Simulation summary

Formula & Symmetry & Case & Method & Remark & Result \\
\hline
hydroxylated α-Al2O3(0001), with 15.3 bridging OH per nm² & - & band of the Hf-O stretch of O bonded to C and Hf (mixed with the motion of the slab's own bonds; one mode per cell) at the reacting site after the step O-H* + Hf(OMe)4 → O-Hf(OMe)3* + MeOH, 1.4 nm² cell & r2SCAN+rVV10 & such values missed their lab check in r2SCAN+rVV10; the product may have lower forms; less sure, as it couples to atoms that were held & harmonic vibrational wavenumber ν̃ 451 cm-1; harmonic frequency ω of the deuterated analog (D for H) 438 cm-1 \\
B3 aluminium arsenide & - & H–C defect pair (H$_\text{i}$–C$_\text{As}$), ground-state structure at each charge state q & DFT-HSE06 & not checked against measurements & CTL (0/-2) referenced to the valence band edge, cell volume changed hydrostatically by -1.5% 1.606 eV; CTL (0/-2) referenced to the valence band edge, cell volume changed hydrostatically by +1.5% 1.690 eV; charge transition level ε(0/-2) relative to the VBM at -2% biaxial strain in the (001) plane, most favorable defect orientation 1.514 eV; charge transition level ε(0/-2) relative to the VBM at +2% biaxial strain in the (001) plane, most favorable defect orientation 1.571 eV; ε(0/-2) − E$_{VBM}$ for the lowest-energy orientation under [110] uniaxial stress at -1% strain 1.583 eV; ε(0/-2) − E$_{VBM}$ for the lowest-energy orientation under [110] uniaxial stress at +1% strain 1.641 eV \\
Cu$_2$O(100) model of the Cu native oxide, with 5.6 bridging OH sites per nm² & - & reaction Ru(dmpd)2 → C14H21Ru* + H* (by C-H scission; Ru(dmpd)2 = bis(2,4-dimethylpentadienyl)ruthenium), 1.43 nm² supercell & HSE06-D3(BJ)//r2SCAN+rVV10 & not checked against measurements & ΔE$_r$ for forming the adsorbed products from the non-interacting reactants 0.26 eV \\
reaction CoCp(CO)2* + H* → Co(CO)2* + CpH* on Co(0001) & - & - & RPBE//rev-vdW-DF2 & only an estimate, as no saddle converged & barrier height from the separately adsorbed reactants 2.67 eV \\
the reaction CHCHCHCHCH* + O* → CHCHCCHCH* + OH* on Ni(111) & - & - & rev-vdW-DF2 & not checked against measurements & reaction energy relative to isolated adsorbed species, without coadsorbate interactions 0.02 eV \\
gas-phase reaction e + CH2(SiCl3)2 → SiCl3CHSiCl3 + H⁺ + 2e & - & parent molecule: bis(trichlorosilyl)methane & CCSD(T)//ωB97X-D3(BJ) & not checked against measurements & 0 K thermochemical threshold energy 17.87 eV \\
β-gallium sesquioxide & C2/m & P replacing O (PO), charge -1, on the O site with 3 Ga at 1.84 to 1.94 Å, atom: Ga with 3 O at 1.85 to 1.88 Å and 1 P at 2.19 Å, 2.2 Å from the defect & r2SCAN ΔSCF & such values missed their lab check, which had only other elements & gallium 2p core-electron binding energy minus its value at the same site in the defect-free lattice -0.75 eV; Ga 2p core-level shift with respect to the site-averaged pristine bulk value -0.71 eV; initial-state component of the gallium 2p XPS chemical shift, referenced to the same crystallographic site in the defect-free host -0.31 eV; final-state term of the Ga 2p CLS (referenced to the equivalent site in the defect-free bulk) -0.44 eV \\
W(110) (clean surface) & - & reaction MoCp2H2 → MoH(C5H5)2* + H* (MoCp2H2 = bis(cyclopentadienyl)dihydridomolybdenum) at a full inhibitor layer of bis(dimethylamino)dimethylsilane (bound by SiMe2(NMe2)2 → SiC4H12N* + C2H6N*; 1.3 per nm²), surface cell area 1.48 nm², p = 10 Pa & transition-state theory on optB88-vdW//r2SCAN+rVV10 & not checked against measurements; assumes that the H is carried off; from a constrained structure, not a true saddle; the inhibitors move aside, over an unknown barrier; the top may be a constrained point on the way into the layer; with estimated vibrations & log10 of net reaction events per site per second at 150 °C, disregarding competing reactions -19.5; log10 of net reaction events per site per second at 250 °C, disregarding competing reactions -15.9; log10 of net reaction events per site per second at 350 °C, disregarding competing reactions -13.5 \\
borophosphosilicate glass with three B and two P to 14 Si (modelled as Si28B6P4O75) & - & reaction P=O + H2O → P(OH)-OH of one molecule with one P=O bond, mean over 3 typical bonds & PBE0-D3(BJ) on r2SCAN+rVV10 geometries & barely checked against measurements; the glass is a bond-switching model; probably about 0.2 eV too low, to judge by coupled cluster on molecules; at some sites it includes the molecule's move from another atom, where it may react more easily & activation energy relative to the molecule's lowest-energy state next to the bond 1.62 eV \\
transition state of the gas-phase oxidative addition MoCp2 + CH4 → MoH(CH3)Cp2 & - & singlet pathway & ωB97X-D3(BJ) & - & breaking C–H bond length 1.39 angstrom; MBO of the breaking C–H bond 0.41; bond-forming Mo···C distance 2.38 angstrom; Mayer bond order of the forming Mo-C bond 0.57; bond-forming Mo···H distance 1.72 angstrom; Mayer bond order of the forming Mo-H bond 0.51 \\
gaseous Rh(Me-amd)(CO) & - & name: carbonyl(N,N'-dimethylacetamidinato)rhodium & binary-encounter-Bethe (BEB) theory on Hartree-Fock orbitals with an ωB97M-V threshold & not checked against measurements; Hartree-Fock's electronic state may differ from DFT's & Maxwellian electron-impact ionization rate coefficient at T$_e$ = 2 eV 9.9e-16 m³/s; Maxwellian electron-impact ionization rate coefficient at T$_e$ = 3 eV 5.8e-15 m³/s; Maxwellian electron-impact ionization rate coefficient at T$_e$ = 5 eV 3.2e-14 m³/s; Maxwellian electron-impact ionization rate coefficient at T$_e$ = 10 eV 1.5e-13 m³/s \\
elemental rhodium (Rh) & Fm$\bar{3}$m & P_Rh at the (111) CTB & DFT-r2SCAN & - & phosphorus Bader net charge at the nearest site to the fault plane -0.11 e; shortest interatomic distance from P at the site adjacent to the fault plane (closest site) 2.663 angstrom; Bader charge on P in the bulk-like region far from the fault -0.10 e; d$_{NN}$(P) far from the fault 2.66 angstrom; relaxation volume at a bulk-like site far from the fault plane -1.8 Å^3 \\
monoclinic (P21/c) ZrO2 with Y on 12.5% of the cation sites and compensating vacancies on 3.12% of the O sites, with the dopants clustered on neighbouring sites & - & stress-free, Zr28Y4O62 cell & HSE06 on r2SCAN+rVV10 geometries & not checked against measurements & calculated band gap E$_g$ (counting any defect levels) 5.1 eV \\
amorphous indium zinc oxide with an atomic In:Zn ratio of 1:5 & - & Zn atom (neighbours O at 1.95, 1.95, 1.97 and 2.00 Å; nearest metal Zn at 2.77 Å; 2.76 Å from the defect) at interstitial H (charge 0; as H on metal; nearest metals Zn at 1.7 Å, Zn at 1.7 Å, Zn at 2.6 Å, Zn at 2.8 Å and Zn at 2.9 Å) & LAK on r2SCAN geometries & a learned potential made the glass; this form is never the stable one in HSE06 & integrated s spin density within the atom's PAW sphere -0.002 electrons; α minus β p-electron population in the atom's PAW sphere -0.002 electrons; on-site d spin population (PAW sphere) 0.001 electrons \\
perovskite (SrTiO$_3$)_4 containing 1 Ti-site Ga and 1 O-site F & - & cell relaxed to zero stress, most favorable configuration found, in space group Pm, pseudocubic coordinate system with a ≤ b ≤ c & DFT (LDA) & not checked against measurements; the cell is polar, so this may be a frozen ferroelectric's response; omits the quantum motion that keeps real SrTiO3 non-polar; includes local shifts around the defects & P$_{ion}$ (formal charges) 7.4 μC cm⁻² \\
YNi$_3$Ga$_2$ & P6/mmm & crystal structure from r2SCAN & r2SCAN with spin–orbit coupling & - & G/A (ballistic) across (0001) 0.836 ×10¹⁵ S/m²; G/A (ballistic) across (10$\bar{1}$0) 0.255 ×10¹⁵ S/m²; G/A (ballistic) across (11$\bar{2}$0) 0.251 ×10¹⁵ S/m²; G/A (ballistic) across (10$\bar{1}$1) 0.756 ×10¹⁵ S/m² \\
gas-phase dissociative ionization e⁻ + tBuNHNH2 → (CH3)2CNHNH2⁺ + CH3 + 2 e⁻ & - & parent molecule: tert-butylhydrazine & ωB97M-V//ωB97X-D3(BJ) & - & 0 K thermochemical threshold energy 8.49 eV \\
amorphous InGaZnO$_4$ with 6.9 OH/nm² & - & reaction O-Si(OEt)3* + H2O → O-Si(OH)(OEt)2* + EtOH (co-reactant's ligand exchange; following O-H* + Si(OEt)4 → O-Si(OEt)3* + EtOH; the grafted Si is bonded to one O of the surface), 1.16 nm² surface cell & r2SCAN+rVV10 & not checked against measurements; one patch of a glass that a learned potential made & pre-reaction adsorption energy, negative when bound -1.02 eV; overall reaction energy, from separated reactants to separated products 0.21 eV; E(separated products, best site found) − E(separated reactants) 0.08 eV; E$_{rxn}$ with the gaseous product still adsorbed, relative to the separated reactants -0.56 eV; E$_{des}$ (product) 0.77 eV \\
Pt2/Al(111) & - & unreacted with the surface & r2SCAN+rVV10 & this method missed its lab check & energy of the heaped or upright form less the flat-lying form 3.85 eV \\
O vacancy near the SiO$_2$/4H-SiC(1$\bar{1}$00) interface & - & 1.2 Å into the amorphous SiO2 from interface 2, at a site bonded to 2 Si, Fermi level at the VBM of 4H-SiC, against O2 molecules & DFT-HSE06 & one site in one model; not checked against measurements & defect formation energy E$_f$ for q = +2 5.48 eV; defect formation energy E$_f$ for q = +1 5.71 eV; defect formation energy E$_f$ for q = 0 5.77 eV \\
amorphous InGaZnO_x (In/Ga/Zn molar ratio 3/1/2) & - & In atom (bonded to 6 O at 2.07 to 2.37 Å), quenched sample no. 1, free of defects & DFT-r2SCAN & such values missed their lab check, which had only other elements; a learned potential made the glass & QCC C_Q for In-115 219 MHz; asymmetry parameter η of the electric field gradient tensor 0.88 \\
amorphous SiO2 with 4.1 OH per nm² & - & reaction [C2H3O2]* + TiCl4 → Cl* + [C2H3O2]TiCl3 at a full inhibitor layer of acetic acid (bound by AcOH + OH* → C2H3O2* + H2O; 3.4 per nm²), 1.45 nm² cell, gas at 10 Pa & transition-state theory on optB88-vdW//r2SCAN+rVV10 & not checked against measurements; an unconfirmed saddle; one patch of a glass that a learned potential made; the separated products may be too high; the slab has a lower form; with estimated vibrations & log10 of net reaction events per site per second at 150 °C, disregarding competing reactions -6.8; log10 of net reaction events per site per second at 250 °C, disregarding competing reactions -5.7; log10 of net reaction events per site per second at 350 °C, disregarding competing reactions -4.8 \\
α-AlF3(01-12) with one added AlF3 unit & - & reaction Al* + 3 F* + HCOOH(g) → AlF2(HCOO)(g) + HF(g) at the added Al atom (originally bonded to 5 F), 1.92 nm² cell & HSE06-D3(BJ)//r2SCAN+rVV10 & r2SCAN+rVV10 missed its lab check on which materials etch & overall energy of reaction per atom etched 2.85 eV \\
zinc-blende Ge$_{0.5}$Si$_{0.5}$ & - & Br replacing Ge (BrGe), growth conditions chosen to minimise the dopant's formation energy, chemical potentials of -1.15 eV (Br) and 0 eV (Ge) referenced to the elements & r2SCAN with HSE06 band edges & a lower state may be missing; not checked against measurements & energy of formation for net charge +1 with the electron chemical potential at the VBM 3.94 eV; energy of formation for net charge 0 with the electron chemical potential at the VBM 4.65 eV; formation energy for E$_F$ in the middle of the band gap 4.49 eV \\
amorphous InGaZnO_x (In/Ga/Zn molar ratio 2/1/2) & - & O atom (neighbours Ga at 1.95 Å (which has 4 O), Zn at 2.09 Å (4 O), In at 2.13 Å (5 O), In at 2.28 Å (6 O); 2.47 Å from the defect) at an O vacancy (charge +2; the missing O was bonded to 3 In; nearest metals In at 2.2 Å, In at 2.9 Å, In at 3.0 Å, Zn at 3.1 Å and Ga at 3.6 Å), 1 eV broadening, energies calibrated against the measured ZnO peak & r2SCAN with a full core hole & not checked against measurements; a learned potential made the glass & maximum cross-section σ$_{max}$ of the 1st of 2 O K-edge absorption peaks 1.09 Mb; O K-edge XAS intensity at the top of peak 2 of 2 (as a cross section) 1.04 Mb \\
gaseous SiH3(NC4H8) & - & name: (pyrrolidino)silane & ωB97M-V//ωB97X-D3(BJ) & - & N 2p component of the MO emptied upon vertical ionization 68 %; H 1s component of the MO emptied upon vertical ionization 24 %; C 2p component of the MO emptied upon vertical ionization 5 %; rms radius of the orbital vacated by ionization without geometry relaxation 1.6 angstrom \\
one Al atom on suspended single-layer 1H-MoS$_2$ with a vacancy cluster of one Mo plus its six nearest-neighbour S atoms & - & - & r2SCAN+rVV10 & this method missed its lab check; the empty opening is metastable & E$_b$ at the lowest-energy site, relative to the free atom (positive = bound) 6.89 eV; relative energy of the deepest site (zero: Al atom in its bulk) -3.15 eV; ΔE$_{min}$ (ref. adatom on pristine sheet) -5.31 eV \\
bare RuAl (110) substrate & - & surface Al atom (bonded to 6 Ru and 3 Al, and to N, C and Co of the adsorbate; 0.2 Å below the adsorbate-free surface's top heavy atom) beside intact adsorbed Co(CO)3(NO), surface coverage 1.00 nm⁻² & PBEsol ΔSCF on r2SCAN+rVV10 geometries & its lab check passed, but had no case like this; at best metastable, as a reacted form is lower & XPS chemical shift of Al 2p3/2 from the substrate component 0.75 eV \\
amorphous In2O3 & - & In atom (neighbours O at 2.12, 2.13, 2.17, 2.19, 2.20 and 2.36 Å; nearest metal In at 3.22 Å; 3.09 Å from the defect) at interstitial H (charge +1; as a hydroxyl; nearest metals In at 2.5 Å, In at 2.6 Å, In at 2.9 Å, In at 3.1 Å and In at 3.3 Å) & LAK on r2SCAN geometries & such values missed their lab check, which had only other elements; a learned potential made the glass; the structure isn't a minimum in HSE06 & QCC C_Q for In-115 176 MHz; asymmetry parameter η of the electric field gradient tensor 0.28 \\
the reaction CH3OH* → CH3O* + H* on Mo(110) precovered with 2.3 (Cp) per nm² & - & 1.75 nm² cell & RPBE//rev-vdW-DF2 & the barrier may be too high, as the path starts above the reactants' lowest state; the reactant is unbound in this method, so this means little & energy barrier for the surface reaction from the adsorbed initial state 0.44 eV \\
gas-phase dissociative electron attachment e⁻ + ZnMe(GeH3) → Zn(GeH3) + CH3⁻ & - & - & r2SCAN-D4//ωB97X-D3(BJ) & not checked against measurements & 0 K thermochemical threshold energy 2.92 eV \\
monoclinic HfO2 & P21/c & S on O's site next to interstitial F, charge -1, on the O site with 3 Hf at 2.04 to 2.14 Å, atom: F with 3 Hf at 2.14 to 2.55 Å, 5 O at 2.26 to 2.58 Å and 1 S at 2.61 Å, part of the defect & PBEsol ΔSCF on r2SCAN geometries & such values missed their lab check, which had only other elements & F 1s core-level binding energy shift relative to substitutional F on the O site in charge state +1 -2.13 eV \\